Relaxed structures from a DFT study of the etch step (*NH)(*O)Si(OH)2 + H2O(g) + H2O(g) → (*NH)Si(OH)3 + *OH + H2O(g) (H2O breaking the Si-O back bond, with a second H2O as the proton's relay; once the site has reacted with 1 H2O) on amorphous Si2N2O with 1.7 NH2, 3.4 OH and 3.4 NH per nm²

They can include metastable forms, forms that only their symmetry keeps from distorting, and reference structures, such as a clean host or a free molecule. Many lattices were held, and may come from another functional. Learned potentials proposed many of the starting structures, and made any amorphous part.

A slab (30 H, 38 N, 21 O and 35 Si atoms), relaxed in r2SCAN+rVV10 with the first 43 atoms held:
124
Lattice="10.922 0 0 0.0679 10.7905 0 0 0 27.5" pbc="T T F"
H 0.708 9.594 6
H 10.115 7.177 6.79
N 0.896 10.101 6.853
H 7.609 5.787 6.981
H 4.85 7.588 7.139
H 3.106 3.447 7.18
H 0.412 4.178 7.151
H 6.426 8.573 7.28
H 3.903 5.499 7.486
H 7.761 3.693 7.649
O 9.733 1.228 7.785
H 4.053 0.94 7.923
N 7.094 8.241 7.956
Si 10.594 10.637 7.956
N 2.712 3.195 8.079
Si 4.576 6.609 8.206
Si 7.427 6.565 8.23
Si 10.137 7.73 8.165
N 9.49 9.339 8.226
N 7.232 0.273 8.261
Si 1.631 9.395 8.302
H 3.095 9.39 8.338
N 7.762 3.069 8.437
Si 1.142 3.917 8.402
H 6.286 0.528 8.525
Si 8.35 1.501 8.583
N 0.922 7.84 8.628
Si 3.59 1.934 8.909
Si 7.85 9.495 8.861
N 6.018 6.035 9.082
N 8.939 6.819 9.06
N 0.775 10.541 9.269
N 3.588 7.161 9.469
O 0.424 2.97 9.571
N 1.164 5.246 9.554
Si 1.85 6.815 9.665
O 4.874 2.335 9.835
O 2.588 1.441 10.069
Si 8.107 3.356 10.133
N 8.503 1.684 10.305
N 9.365 4.446 10.44
Si 9.002 6.091 10.548
Si 0.161 4.258 10.594
Si 1.464 0.43 10.613
N 7.663 9.665 10.608
Si 6.158 5.465 10.72
N 6.689 3.833 10.95
Si 3.833 7.166 11.188
Si 7.779 0.544 11.262
Si 5.571 2.571 11.284
O 10.331 6.61 11.297
O 2.445 10.01 11.269
N 7.506 6.331 11.367
N 2.103 7.24 11.35
O 4.792 5.878 11.495
N 0.454 1.022 11.908
N 6.282 1.122 11.97
O 4.405 8.355 12.144
Si 1.801 8.758 12.078
N 0.134 9.086 12.108
O 4.586 3.362 12.274
N 0.399 4 12.335
Si 7.978 9.214 12.302
N 8.815 10.728 12.536
Si 10.419 7.615 12.583
Si 10.48 10.601 12.705
Si 0.842 2.411 12.883
Si 7.963 6.427 13.01
N 8.813 7.913 12.979
N 2.46 2.269 13.338
Si 5.914 0.188 13.434
N 6.64 9.347 13.381
Si 3.706 3.387 13.603
Si 3.981 8.988 13.643
Si 10.685 5.037 13.709
N 8.927 5.156 13.67
N 0.354 6.688 13.718
N 2.32 8.631 13.725
N 4.296 10.698 13.688
O 3.35 4.873 14.127
O 0.015 2.116 14.285
N 6.858 6.475 14.313
O 10.717 10.452 14.34
Si 3.263 1.14 14.393
O 6.594 0.96 14.724
O 6.8 3.69 14.74
Si 6.479 8.154 14.677
Si 1.399 7.586 14.779
N 4.4 2.412 14.854
Si 7.72 5.023 14.939
N 4.821 8.289 14.941
Si 0.381 0.844 15.244
N 0.299 4.515 15.221
Si 6.045 2.372 15.349
N 2.067 0.626 15.502
H 5.394 5.845 15.474
H 10.827 9.053 15.458
H 0.1 3.624 15.631
H 4.291 7.79 15.64
Si 3.29 5.256 15.726
H 0.51 5.223 15.906
N 2.354 6.657 15.851
O 0.501 8.41 15.873
O 7.412 8.56 15.978
H 7.687 9.485 15.989
H 2.376 10.631 16.111
O 4.843 5.524 16.212
H 3.213 3.262 16.624
N 8.118 5.157 16.569
O 10.498 0.919 16.653
O 2.745 4.101 16.738
H 2.438 7.181 16.724
H 8.746 5.883 16.883
N 6.352 2.354 17.023
H 8.187 4.315 17.124
H 0.103 1.074 17.44
H 6.235 1.495 17.54
H 6.294 8.035 17.536
H 6.021 3.143 17.563
H 5.382 6.812 17.623
O 3.209 9.082 17.558
H 4.085 8.681 17.77
O 5.533 7.684 18.028
H 2.729 9.088 18.391

A slab (28 H, 38 N, 20 O and 35 Si atoms), relaxed in r2SCAN+rVV10 with the first 43 atoms held:
121
Lattice="10.922 0 0 0.0679 10.7905 0 0 0 27.5" pbc="T T F"
H 0.708 9.594 6
H 10.115 7.177 6.79
N 0.896 10.101 6.853
H 7.609 5.787 6.981
H 4.85 7.588 7.139
H 3.106 3.447 7.18
H 0.412 4.178 7.151
H 6.426 8.573 7.28
H 3.903 5.499 7.486
H 7.761 3.693 7.649
O 9.733 1.228 7.785
H 4.053 0.94 7.923
N 7.094 8.241 7.956
Si 10.594 10.637 7.956
N 2.712 3.195 8.079
Si 4.576 6.609 8.206
Si 7.427 6.565 8.23
Si 10.137 7.73 8.165
N 9.49 9.339 8.226
N 7.232 0.273 8.261
Si 1.631 9.395 8.302
H 3.095 9.39 8.338
N 7.762 3.069 8.437
Si 1.142 3.917 8.402
H 6.286 0.528 8.525
Si 8.35 1.501 8.583
N 0.922 7.84 8.628
Si 3.59 1.934 8.909
Si 7.85 9.495 8.861
N 6.018 6.035 9.082
N 8.939 6.819 9.06
N 0.775 10.541 9.269
N 3.588 7.161 9.469
O 0.424 2.97 9.571
N 1.164 5.246 9.554
Si 1.85 6.815 9.665
O 4.874 2.335 9.835
O 2.588 1.441 10.069
Si 8.107 3.356 10.133
N 8.503 1.684 10.305
N 9.365 4.446 10.44
Si 9.002 6.091 10.548
Si 0.161 4.258 10.594
Si 1.464 0.43 10.615
N 7.665 9.66 10.61
Si 6.165 5.459 10.718
N 6.686 3.827 10.952
Si 3.832 7.199 11.18
Si 7.785 0.534 11.258
Si 5.588 2.538 11.274
O 10.327 6.609 11.306
O 2.443 10.006 11.267
N 7.506 6.328 11.357
N 2.105 7.243 11.35
O 4.792 5.893 11.505
N 0.463 1.02 11.919
N 6.287 1.098 11.955
Si 1.794 8.76 12.081
N 0.13 9.083 12.107
O 4.4 8.366 12.161
O 4.586 3.264 12.268
N 0.373 4.014 12.348
Si 7.955 9.223 12.322
N 8.813 10.729 12.539
Si 10.404 7.62 12.592
Si 10.476 10.596 12.711
Si 0.818 2.424 12.891
Si 7.944 6.441 13.007
N 8.798 7.92 12.976
H 4.194 5.472 13.253
Si 5.903 0.203 13.442
N 2.422 2.339 13.396
N 6.615 9.361 13.4
Si 3.723 3.406 13.606
Si 10.643 5.045 13.726
N 8.888 5.177 13.703
N 0.327 6.697 13.745
N 2.315 8.634 13.724
Si 3.975 9.016 13.668
N 4.273 10.736 13.712
O 3.571 5.002 13.838
N 6.782 6.478 14.241
O 10.878 2.102 14.265
O 10.703 10.423 14.348
Si 3.232 1.184 14.43
O 6.574 1.012 14.708
O 6.732 3.697 14.718
Si 6.441 8.13 14.693
Si 1.433 7.567 14.782
N 4.345 2.46 14.901
Si 7.609 5.053 14.93
N 4.787 8.317 14.986
Si 0.324 0.846 15.238
H 3.003 5.974 15.179
N 0.215 4.467 15.278
Si 5.984 2.394 15.368
N 2.013 0.641 15.501
H 10.836 8.998 15.531
H 10.612 3.655 15.575
H 4.251 7.695 15.587
N 2.456 6.626 15.75
O 0.57 8.399 15.922
O 7.448 8.456 15.945
H 10.94 5.199 15.962
H 7.581 9.394 16.119
H 2.289 10.611 16.064
N 8.063 5.127 16.545
O 10.43 0.912 16.641
H 1.871 3.993 16.606
H 8.409 5.97 16.977
N 6.216 2.367 17.055
H 7.647 4.475 17.196
O 2.386 4.386 17.331
Si 2.2 6.008 17.325
H 10.921 1.2 17.414
H 6.798 1.661 17.478
H 0.384 7.231 17.457
H 5.43 2.598 17.644
O 0.684 6.383 17.823
O 3.345 6.642 18.303
H 3.288 6.427 19.236

A slab (28 H, 38 N, 20 O and 35 Si atoms), relaxed in r2SCAN+rVV10 with the first 43 atoms held:
121
Lattice="10.922 0 0 0.0679 10.7905 0 0 0 27.5" pbc="T T F"
H 0.708 9.594 6
H 10.115 7.177 6.79
N 0.896 10.101 6.853
H 7.609 5.787 6.981
H 4.85 7.588 7.139
H 3.106 3.447 7.18
H 0.412 4.178 7.151
H 6.426 8.573 7.28
H 3.903 5.499 7.486
H 7.761 3.693 7.649
O 9.733 1.228 7.785
H 4.053 0.94 7.923
N 7.094 8.241 7.956
Si 10.594 10.637 7.956
N 2.712 3.195 8.079
Si 4.576 6.609 8.206
Si 7.427 6.565 8.23
Si 10.137 7.73 8.165
N 9.49 9.339 8.226
N 7.232 0.273 8.261
Si 1.631 9.395 8.302
H 3.095 9.39 8.338
N 7.762 3.069 8.437
Si 1.142 3.917 8.402
H 6.286 0.528 8.525
Si 8.35 1.501 8.583
N 0.922 7.84 8.628
Si 3.59 1.934 8.909
Si 7.85 9.495 8.861
N 6.018 6.035 9.082
N 8.939 6.819 9.06
N 0.775 10.541 9.269
N 3.588 7.161 9.469
O 0.424 2.97 9.571
N 1.164 5.246 9.554
Si 1.85 6.815 9.665
O 4.874 2.335 9.835
O 2.588 1.441 10.069
Si 8.107 3.356 10.133
N 8.503 1.684 10.305
N 9.365 4.446 10.44
Si 9.002 6.091 10.548
Si 0.161 4.258 10.594
Si 1.461 0.437 10.616
N 7.664 9.653 10.613
Si 6.16 5.457 10.718
N 6.684 3.826 10.952
Si 3.834 7.203 11.177
Si 7.78 0.531 11.253
Si 5.583 2.539 11.282
O 10.33 6.616 11.292
N 2.107 7.252 11.348
O 2.443 10.016 11.271
N 7.507 6.323 11.352
O 4.79 5.897 11.508
N 0.468 1.034 11.923
N 6.278 1.088 11.947
Si 1.792 8.767 12.078
N 0.128 9.093 12.109
O 4.404 8.379 12.151
O 4.611 3.279 12.304
N 0.383 4.014 12.345
Si 7.966 9.224 12.33
N 8.817 10.733 12.531
Si 10.406 7.622 12.578
Si 10.478 10.612 12.709
Si 0.837 2.431 12.904
Si 7.948 6.423 12.995
N 8.801 7.908 12.975
H 4.15 5.496 13.345
N 2.444 2.327 13.41
N 6.642 9.369 13.43
Si 5.928 0.214 13.459
Si 3.735 3.406 13.64
Si 10.664 5.05 13.736
N 8.902 5.16 13.701
N 0.344 6.697 13.713
N 2.313 8.642 13.721
Si 3.973 9.018 13.657
N 4.303 10.724 13.769
O 3.544 4.996 13.92
N 6.775 6.458 14.215
O 10.909 2.131 14.295
O 10.711 10.461 14.34
Si 3.244 1.181 14.467
O 6.614 1.075 14.668
Si 6.465 8.119 14.69
Si 1.382 7.599 14.771
N 4.354 2.463 14.939
O 6.704 3.765 14.884
Si 7.65 5.08 14.945
N 4.78 8.251 14.957
Si 0.344 0.86 15.258
N 0.218 4.573 15.297
H 4.331 7.389 15.254
Si 5.993 2.386 15.421
H 10.795 9.082 15.441
N 2.026 0.632 15.529
H 2.883 5.93 15.512
H 0.166 3.628 15.626
H 0.911 5.135 15.777
N 2.327 6.701 15.872
O 0.46 8.426 15.855
O 7.367 8.446 16.004
H 2.314 10.635 16.144
H 7.773 7.657 16.401
N 8.233 5.415 16.511
H 9.25 5.395 16.564
O 10.454 0.95 16.658
H 3.976 8.93 16.663
N 6.246 2.199 17.088
H 7.843 4.869 17.269
O 3.235 8.891 17.299
H 6.743 1.383 17.413
Si 2.646 7.359 17.433
H 0.053 1.008 17.461
H 5.536 2.484 17.744
H 0.601 7.878 17.942
O 3.744 6.333 18.076
O 1.333 7.43 18.387
H 4.107 6.576 18.93

A slab (28 H, 38 N, 20 O and 35 Si atoms), relaxed in r2SCAN+rVV10 with the first 43 atoms held:
121
Lattice="10.922 0 0 0.0679 10.7905 0 0 0 27.5" pbc="T T F"
H 0.708 9.594 6
H 10.115 7.177 6.79
N 0.896 10.101 6.853
H 7.609 5.787 6.981
H 4.85 7.588 7.139
H 3.106 3.447 7.18
H 0.412 4.178 7.151
H 6.426 8.573 7.28
H 3.903 5.499 7.486
H 7.761 3.693 7.649
O 9.733 1.228 7.785
H 4.053 0.94 7.923
N 7.094 8.241 7.956
Si 10.594 10.637 7.956
N 2.712 3.195 8.079
Si 4.576 6.609 8.206
Si 7.427 6.565 8.23
Si 10.137 7.73 8.165
N 9.49 9.339 8.226
N 7.232 0.273 8.261
Si 1.631 9.395 8.302
H 3.095 9.39 8.338
N 7.762 3.069 8.437
Si 1.142 3.917 8.402
H 6.286 0.528 8.525
Si 8.35 1.501 8.583
N 0.922 7.84 8.628
Si 3.59 1.934 8.909
Si 7.85 9.495 8.861
N 6.018 6.035 9.082
N 8.939 6.819 9.06
N 0.775 10.541 9.269
N 3.588 7.161 9.469
O 0.424 2.97 9.571
N 1.164 5.246 9.554
Si 1.85 6.815 9.665
O 4.874 2.335 9.835
O 2.588 1.441 10.069
Si 8.107 3.356 10.133
N 8.503 1.684 10.305
N 9.365 4.446 10.44
Si 9.002 6.091 10.548
Si 0.161 4.258 10.594
Si 1.462 0.435 10.614
N 7.663 9.656 10.608
Si 6.164 5.461 10.723
N 6.684 3.827 10.952
Si 3.832 7.198 11.177
Si 7.778 0.534 11.254
Si 5.579 2.546 11.283
O 10.331 6.617 11.292
N 2.106 7.251 11.347
O 2.445 10.015 11.269
N 7.512 6.322 11.368
O 4.791 5.897 11.51
N 0.465 1.031 11.917
N 6.276 1.095 11.953
O 4.4 8.374 12.149
Si 1.795 8.767 12.078
N 0.131 9.093 12.114
O 4.6 3.284 12.3
N 0.39 4.013 12.336
Si 7.969 9.218 12.315
N 8.813 10.73 12.531
Si 10.415 7.618 12.582
Si 10.476 10.612 12.705
Si 0.834 2.431 12.896
Si 7.969 6.425 13.014
N 8.81 7.915 12.977
Si 5.915 0.2 13.445
N 2.442 2.314 13.396
H 4.139 5.494 13.355
N 6.631 9.359 13.398
Si 3.72 3.405 13.636
Si 10.687 5.039 13.734
N 8.925 5.169 13.721
N 0.356 6.689 13.713
N 2.313 8.639 13.722
Si 3.971 9.005 13.657
N 4.295 10.711 13.763
O 3.531 4.992 13.925
O 10.886 2.129 14.269
N 6.809 6.465 14.251
O 10.695 10.469 14.343
Si 3.237 1.173 14.454
O 6.594 1.017 14.697
O 6.766 3.688 14.737
Si 6.465 8.121 14.672
Si 1.387 7.595 14.774
N 4.355 2.449 14.924
Si 7.651 5.039 14.944
N 4.782 8.231 14.954
Si 0.336 0.879 15.246
N 0.38 4.486 15.224
H 4.325 7.372 15.252
Si 5.999 2.391 15.375
H 10.83 9.12 15.389
N 2.015 0.636 15.519
H 2.765 5.861 15.613
H 10.844 3.72 15.689
O 0.45 8.443 15.832
H 0.598 5.226 15.881
N 2.324 6.728 15.899
O 7.406 8.496 15.956
H 7.623 9.431 16.045
H 2.294 10.634 16.131
O 10.438 0.956 16.648
N 8.111 5.114 16.558
H 3.965 8.935 16.637
H 8.504 5.955 16.953
N 6.217 2.375 17.065
H 7.584 4.567 17.226
O 3.227 8.929 17.277
H 0.041 1.082 17.441
H 6.997 1.875 17.466
Si 2.618 7.407 17.452
H 5.399 2.291 17.649
H 0.578 7.968 17.915
O 3.684 6.382 18.144
O 1.295 7.531 18.392
H 3.976 6.591 19.033

A slab (28 H, 38 N, 20 O and 35 Si atoms), relaxed in r2SCAN+rVV10 with the first 43 atoms held:
121
Lattice="10.922 0 0 0.0679 10.7905 0 0 0 27.5" pbc="T T F"
H 0.708 9.594 6
H 10.115 7.177 6.79
N 0.896 10.101 6.853
H 7.609 5.787 6.981
H 4.85 7.588 7.139
H 3.106 3.447 7.18
H 0.412 4.178 7.151
H 6.426 8.573 7.28
H 3.903 5.499 7.486
H 7.761 3.693 7.649
O 9.733 1.228 7.785
H 4.053 0.94 7.923
N 7.094 8.241 7.956
Si 10.594 10.637 7.956
N 2.712 3.195 8.079
Si 4.576 6.609 8.206
Si 7.427 6.565 8.23
Si 10.137 7.73 8.165
N 9.49 9.339 8.226
N 7.232 0.273 8.261
Si 1.631 9.395 8.302
H 3.095 9.39 8.338
N 7.762 3.069 8.437
Si 1.142 3.917 8.402
H 6.286 0.528 8.525
Si 8.35 1.501 8.583
N 0.922 7.84 8.628
Si 3.59 1.934 8.909
Si 7.85 9.495 8.861
N 6.018 6.035 9.082
N 8.939 6.819 9.06
N 0.775 10.541 9.269
N 3.588 7.161 9.469
O 0.424 2.97 9.571
N 1.164 5.246 9.554
Si 1.85 6.815 9.665
O 4.874 2.335 9.835
O 2.588 1.441 10.069
Si 8.107 3.356 10.133
N 8.503 1.684 10.305
N 9.365 4.446 10.44
Si 9.002 6.091 10.548
Si 0.161 4.258 10.594
Si 1.462 0.435 10.614
N 7.663 9.656 10.608
Si 6.164 5.461 10.723
N 6.684 3.827 10.952
Si 3.832 7.198 11.177
Si 7.778 0.534 11.254
Si 5.579 2.546 11.283
O 10.331 6.617 11.292
N 2.106 7.251 11.347
O 2.445 10.015 11.269
N 7.512 6.322 11.368
O 4.791 5.896 11.51
N 0.465 1.03 11.917
N 6.276 1.095 11.953
O 4.4 8.374 12.149
Si 1.795 8.767 12.078
N 0.131 9.093 12.113
O 4.6 3.284 12.3
N 0.39 4.013 12.336
Si 7.968 9.218 12.315
N 8.813 10.73 12.531
Si 10.415 7.618 12.582
Si 10.476 10.612 12.706
Si 0.834 2.431 12.896
Si 7.969 6.425 13.014
N 8.81 7.915 12.977
Si 5.915 0.2 13.445
N 2.441 2.313 13.396
H 4.139 5.493 13.355
N 6.631 9.359 13.398
Si 3.72 3.405 13.636
Si 10.687 5.039 13.734
N 8.924 5.169 13.721
N 0.356 6.689 13.713
N 2.314 8.639 13.722
Si 3.971 9.005 13.657
N 4.295 10.711 13.763
O 3.531 4.992 13.924
O 10.886 2.129 14.268
N 6.808 6.465 14.251
O 10.695 10.469 14.344
Si 3.237 1.172 14.454
O 6.594 1.017 14.697
O 6.766 3.688 14.737
Si 6.465 8.121 14.672
Si 1.387 7.594 14.774
N 4.355 2.448 14.924
Si 7.651 5.039 14.944
N 4.782 8.231 14.954
Si 0.336 0.879 15.246
N 0.379 4.485 15.225
H 4.324 7.372 15.252
Si 5.999 2.391 15.375
H 10.831 9.119 15.39
N 2.015 0.636 15.519
H 2.764 5.859 15.611
H 10.843 3.72 15.689
O 0.452 8.442 15.832
H 0.597 5.226 15.881
N 2.325 6.727 15.898
O 7.407 8.496 15.956
H 7.623 9.431 16.045
H 2.294 10.633 16.13
O 10.438 0.956 16.647
N 8.111 5.113 16.558
H 3.965 8.933 16.636
H 8.504 5.955 16.953
N 6.216 2.375 17.065
H 7.583 4.568 17.226
O 3.227 8.926 17.276
H 0.04 1.084 17.441
H 6.996 1.875 17.466
Si 2.619 7.404 17.452
H 5.398 2.292 17.649
H 0.58 7.965 17.922
O 3.686 6.379 18.142
O 1.298 7.525 18.394
H 3.973 6.584 19.034

A slab (28 H, 38 N, 20 O and 35 Si atoms), relaxed in r2SCAN+rVV10 with the first 43 atoms held:
121
Lattice="10.922 0 0 0.0679 10.7905 0 0 0 27.5" pbc="T T F"
H 0.708 9.594 6
H 10.115 7.177 6.79
N 0.896 10.101 6.853
H 7.609 5.787 6.981
H 4.85 7.588 7.139
H 3.106 3.447 7.18
H 0.412 4.178 7.151
H 6.426 8.573 7.28
H 3.903 5.499 7.486
H 7.761 3.693 7.649
O 9.733 1.228 7.785
H 4.053 0.94 7.923
N 7.094 8.241 7.956
Si 10.594 10.637 7.956
N 2.712 3.195 8.079
Si 4.576 6.609 8.206
Si 7.427 6.565 8.23
Si 10.137 7.73 8.165
N 9.49 9.339 8.226
N 7.232 0.273 8.261
Si 1.631 9.395 8.302
H 3.095 9.39 8.338
N 7.762 3.069 8.437
Si 1.142 3.917 8.402
H 6.286 0.528 8.525
Si 8.35 1.501 8.583
N 0.922 7.84 8.628
Si 3.59 1.934 8.909
Si 7.85 9.495 8.861
N 6.018 6.035 9.082
N 8.939 6.819 9.06
N 0.775 10.541 9.269
N 3.588 7.161 9.469
O 0.424 2.97 9.571
N 1.164 5.246 9.554
Si 1.85 6.815 9.665
O 4.874 2.335 9.835
O 2.588 1.441 10.069
Si 8.107 3.356 10.133
N 8.503 1.684 10.305
N 9.365 4.446 10.44
Si 9.002 6.091 10.548
Si 0.161 4.258 10.594
Si 1.463 0.431 10.616
N 7.665 9.66 10.611
Si 6.166 5.46 10.718
N 6.686 3.827 10.951
Si 3.832 7.206 11.178
Si 7.789 0.532 11.258
Si 5.596 2.532 11.268
O 10.323 6.608 11.314
O 2.44 10.007 11.272
N 7.506 6.326 11.361
N 2.106 7.244 11.35
O 4.792 5.896 11.505
N 0.455 1.02 11.913
N 6.292 1.097 11.955
Si 1.789 8.759 12.084
N 0.126 9.082 12.097
O 4.403 8.373 12.158
O 4.594 3.242 12.27
N 0.364 4.014 12.346
Si 7.956 9.227 12.325
N 8.814 10.731 12.541
Si 10.402 7.623 12.599
Si 10.477 10.592 12.709
Si 0.802 2.423 12.891
Si 7.945 6.442 13.011
N 8.795 7.924 12.978
H 4.176 5.446 13.166
Si 5.898 0.215 13.443
N 2.411 2.325 13.383
N 6.617 9.378 13.407
Si 3.703 3.396 13.582
Si 10.644 5.049 13.74
N 8.882 5.177 13.718
N 2.312 8.632 13.726
Si 3.967 9.025 13.663
N 4.27 10.745 13.715
O 3.553 4.997 13.77
N 0.319 6.708 13.758
N 6.783 6.499 14.249
O 10.866 2.09 14.265
O 10.707 10.406 14.341
Si 3.216 1.185 14.432
O 6.541 1.038 14.717
Si 6.437 8.15 14.693
O 6.69 3.745 14.759
Si 1.431 7.565 14.804
N 4.311 2.489 14.919
Si 7.599 5.084 14.951
H 2.964 5.931 15.031
N 4.779 8.324 14.983
Si 0.315 0.83 15.235
N 0.292 4.468 15.242
Si 5.968 2.42 15.383
N 2.005 0.63 15.502
H 4.235 7.628 15.491
H 10.799 3.621 15.597
H 10.845 8.941 15.641
N 2.489 6.566 15.683
H 0.272 5.175 15.969
O 0.634 8.382 15.979
O 7.422 8.487 15.961
H 2.274 10.578 16.035
H 7.624 9.421 16.079
H 3.42 3.966 16.511
O 10.423 0.893 16.637
N 7.977 5.225 16.58
H 8.521 5.991 16.947
N 6.27 2.367 17.057
H 7.948 4.412 17.178
O 3.545 4.613 17.219
Si 2.62 5.964 17.269
H 10.924 1.139 17.418
H 6.392 1.468 17.499
H 5.717 2.978 17.645
O 1.127 5.719 17.898
O 3.344 6.974 18.334
H 4.299 7.056 18.273
H 1.006 6.038 18.795

A slab (28 H, 38 N, 20 O and 35 Si atoms), relaxed in r2SCAN+rVV10 with the first 43 atoms held:
121
Lattice="10.922 0 0 0.0679 10.7905 0 0 0 27.5" pbc="T T F"
H 0.708 9.594 6
H 10.115 7.177 6.79
N 0.896 10.101 6.853
H 7.608 5.787 6.981
H 4.85 7.588 7.139
H 3.106 3.447 7.18
H 0.412 4.178 7.15
H 6.426 8.573 7.28
H 3.903 5.499 7.486
H 7.761 3.693 7.649
O 9.733 1.228 7.785
H 4.053 0.94 7.923
N 7.094 8.241 7.956
Si 10.594 10.637 7.956
N 2.712 3.195 8.079
Si 4.576 6.609 8.206
Si 7.427 6.565 8.23
Si 10.137 7.73 8.165
N 9.49 9.339 8.226
N 7.232 0.273 8.261
Si 1.631 9.395 8.302
H 3.095 9.39 8.338
N 7.762 3.068 8.436
Si 1.142 3.917 8.402
H 6.286 0.528 8.525
Si 8.35 1.5 8.583
N 0.922 7.84 8.628
Si 3.59 1.934 8.909
Si 7.85 9.495 8.861
N 6.018 6.035 9.082
N 8.939 6.819 9.06
N 0.775 10.541 9.269
N 3.588 7.161 9.469
O 0.424 2.97 9.571
N 1.164 5.246 9.554
Si 1.85 6.815 9.665
O 4.874 2.335 9.835
O 2.588 1.441 10.069
Si 8.107 3.356 10.133
N 8.503 1.684 10.304
N 9.365 4.446 10.44
Si 9.002 6.091 10.548
Si 0.161 4.258 10.594
Si 1.464 0.43 10.614
N 7.665 9.66 10.61
Si 6.165 5.46 10.718
N 6.687 3.828 10.951
Si 3.832 7.199 11.18
Si 7.785 0.534 11.258
Si 5.589 2.539 11.274
O 10.327 6.609 11.307
O 2.443 10.006 11.266
N 7.506 6.329 11.357
N 2.105 7.243 11.35
O 4.792 5.893 11.505
N 0.464 1.021 11.919
N 6.287 1.097 11.955
Si 1.793 8.76 12.08
N 0.129 9.084 12.107
O 4.399 8.366 12.161
O 4.588 3.264 12.27
N 0.373 4.014 12.348
Si 7.955 9.223 12.322
N 8.813 10.73 12.539
Si 10.403 7.62 12.593
Si 10.476 10.597 12.711
Si 0.818 2.425 12.891
Si 7.944 6.441 13.006
N 8.798 7.921 12.976
H 4.197 5.473 13.256
Si 5.902 0.204 13.442
N 2.422 2.34 13.397
N 6.614 9.361 13.401
Si 3.724 3.407 13.607
Si 10.643 5.046 13.727
N 8.888 5.177 13.703
N 0.326 6.698 13.745
N 2.314 8.635 13.723
Si 3.974 9.017 13.667
N 4.272 10.737 13.711
O 3.573 5.004 13.84
N 6.781 6.478 14.239
O 10.878 2.102 14.265
O 10.702 10.424 14.349
Si 3.232 1.185 14.43
O 6.574 1.012 14.707
O 6.731 3.697 14.715
Si 6.438 8.129 14.692
Si 1.432 7.57 14.782
N 4.345 2.461 14.902
Si 7.608 5.053 14.929
N 4.785 8.317 14.985
Si 0.324 0.847 15.238
H 3.001 5.975 15.181
N 0.218 4.468 15.277
Si 5.984 2.394 15.367
N 2.013 0.64 15.5
H 10.834 9 15.529
H 10.619 3.653 15.573
H 4.248 7.696 15.586
N 2.454 6.628 15.75
O 0.568 8.402 15.921
O 7.442 8.449 15.949
H 10.941 5.198 15.962
H 2.289 10.609 16.062
H 7.55 9.384 16.151
N 8.06 5.129 16.544
O 10.432 0.915 16.642
H 1.881 3.994 16.609
H 8.398 5.974 16.977
N 6.221 2.368 17.053
H 7.645 4.475 17.194
O 2.388 4.392 17.337
Si 2.195 6.013 17.326
H 10.926 1.203 17.414
H 6.802 1.66 17.476
H 0.374 7.23 17.453
H 5.44 2.607 17.647
O 0.675 6.382 17.819
O 3.332 6.655 18.308
H 3.267 6.448 19.242

A slab (28 H, 38 N, 20 O and 35 Si atoms), relaxed in r2SCAN+rVV10 with the first 43 atoms held:
121
Lattice="10.922 0 0 0.0679 10.7905 0 0 0 27.5" pbc="T T F"
H 0.708 9.594 6
H 10.115 7.177 6.79
N 0.896 10.101 6.853
H 7.609 5.787 6.981
H 4.85 7.588 7.139
H 3.106 3.447 7.18
H 0.412 4.178 7.151
H 6.426 8.573 7.28
H 3.903 5.499 7.486
H 7.761 3.693 7.649
O 9.733 1.228 7.785
H 4.053 0.94 7.923
N 7.094 8.241 7.956
Si 10.594 10.637 7.956
N 2.712 3.195 8.079
Si 4.576 6.609 8.206
Si 7.427 6.565 8.23
Si 10.137 7.73 8.165
N 9.49 9.339 8.226
N 7.232 0.273 8.261
Si 1.631 9.395 8.302
H 3.095 9.39 8.338
N 7.762 3.069 8.437
Si 1.142 3.917 8.402
H 6.286 0.528 8.525
Si 8.35 1.501 8.583
N 0.922 7.84 8.628
Si 3.59 1.934 8.909
Si 7.85 9.495 8.861
N 6.018 6.035 9.082
N 8.939 6.819 9.06
N 0.775 10.541 9.269
N 3.588 7.161 9.469
O 0.424 2.97 9.571
N 1.164 5.246 9.554
Si 1.85 6.815 9.665
O 4.874 2.335 9.835
O 2.588 1.441 10.069
Si 8.107 3.356 10.133
N 8.503 1.684 10.305
N 9.365 4.446 10.44
Si 9.002 6.091 10.548
Si 0.161 4.258 10.594
Si 1.462 0.432 10.621
N 7.663 9.663 10.609
Si 6.157 5.454 10.713
N 6.693 3.826 10.947
Si 3.828 7.153 11.195
Si 7.78 0.539 11.257
Si 5.583 2.553 11.28
O 10.329 6.626 11.286
N 2.093 7.242 11.348
O 2.437 10.018 11.302
N 7.504 6.326 11.354
O 4.792 5.868 11.476
N 0.451 1.037 11.923
N 6.28 1.1 11.956
Si 1.803 8.75 12.098
N 0.139 9.106 12.145
O 4.389 8.348 12.156
O 4.626 3.302 12.297
Si 7.96 9.226 12.31
N 0.385 4.02 12.358
N 8.811 10.732 12.537
Si 10.393 7.639 12.566
Si 10.473 10.621 12.731
Si 0.859 2.427 12.886
Si 7.938 6.439 12.996
N 8.794 7.92 12.965
N 2.474 2.295 13.325
Si 5.909 0.196 13.436
N 6.632 9.364 13.4
Si 3.714 3.441 13.604
Si 10.62 5.066 13.682
N 8.873 5.155 13.685
N 0.292 6.695 13.705
N 2.319 8.574 13.747
Si 3.975 8.965 13.668
N 4.3 10.68 13.746
O 3.444 4.998 13.801
O 0.044 2.188 14.308
N 6.813 6.502 14.264
Si 3.26 1.166 14.391
O 10.681 10.514 14.377
H 3.002 5.427 14.586
O 6.577 1.005 14.706
Si 6.457 8.153 14.687
O 6.738 3.73 14.812
Si 1.362 7.527 14.774
N 4.36 2.457 14.889
Si 7.608 5.09 14.944
N 4.774 8.206 14.975
H 4.419 7.27 15.153
Si 0.381 0.905 15.264
Si 6.003 2.384 15.374
N 0.082 4.651 15.37
N 2.056 0.585 15.451
H 10.89 3.65 15.51
H 10.919 9.103 15.47
N 2.228 6.375 15.719
H 10.218 5.078 15.877
O 0.549 8.417 15.88
H 2.298 10.483 15.905
O 7.405 8.536 15.966
H 7.74 9.438 15.981
H 2.92 6.841 16.305
O 1.983 3.464 16.393
H 2.906 3.198 16.5
N 8.098 5.294 16.541
O 10.524 1.006 16.682
Si 1.632 5.057 16.735
H 8.379 6.189 16.915
N 6.33 2.288 17.043
H 8.189 4.53 17.193
H 0.106 1.415 17.391
H 6.318 1.388 17.499
H 5.996 3.012 17.662
O 0.334 5.289 17.756
O 2.901 5.35 17.854
H 2.969 4.693 18.55
H 0.622 5.701 18.576
